Formula, Symmetry, Functional, Result
GaInSSe, Pmn2₁, DFT-PBEsol, formation energy -0.5 eV/atom
half-Heusler SnCoV, -, DD-RSH-CAM, computed direct band gap 1.208 eV